{"formula": "reduced-density amorphous InGaZnO₄ (ρ = 5.53 g cm⁻³)", "case": "In atom (bonded to 5 O; 3.97 Å from the defect) at an O vacancy holding one H (charge -1; as H on metal; the missing O was bonded to 1 In and 2 Zn; nearest metals Zn at 1.2 Å, In at 1.9 Å, Zn at 2.1 Å, Ga at 3.1 Å and Zn at 3.7 Å)", "xc": "r2SCAN", "remark": "such values missed their lab check, which had only other elements; a learned potential made the glass; metals trap two of the electrons, and in HSE06 such forms are almost never as stable as charge +1; includes a lasting rearrangement of the glass", "C_Q (e²qQ/h) of ¹¹⁵In [MHz]": -146, "EFG tensor asymmetry": 0.29}